Simulation summary

## zinc-blende Si0.5Ge0.5, at a pressure of 2 GPa
PBE0 results
calculated VBM–CBM gap: 1.83 eV
measured: Si0.5Ge0.5 (alloy, amorphous): optical gap = 1.45 eV (film, hydrogenated a-Si,Ge:H, about 50 at.% Ge, glow discharge, Tauc plot)